First-principles data

| formula | case | functional | remark | result |
|---|---|---|---|---|
| Ge(111):H | reaction SiH3CH3(g) + H* → SiH2CH3* + H2(g) (exchange with a surface group; the two bonds swap partners) at a surface Ge atom, 1.25 nm² surface cell | RPBE//r²SCAN+rVV10 | not checked against measurements | energy barrier measured from the adsorbed state 2.36 eV; transition state energy with respect to the isolated reactants 2.50 eV; Eb,rev referenced to the adsorbed products 2.50 eV; energetic span δE, max(Ej − Ei) with state j after state i, desorption included 2.50 eV |
| w-aluminum nitride | beryllium-on-aluminum substitution adjacent to a hafnium-on-aluminum substitution (Be_Al–Hf_Al), charge -1, spin 1/2, about C1 symmetry, nucleus: Al with 4 N at 1.87 to 1.92 Å, 2.97 Å from the atom with the most spin | HSE | the isotropic part lacks core polarization | isotropic component of the aluminum-27 hyperfine interaction 3.50 MHz; axial part b of the aluminum-27 hyperfine interaction (A∥ = A_iso + 2b) 6.01 MHz |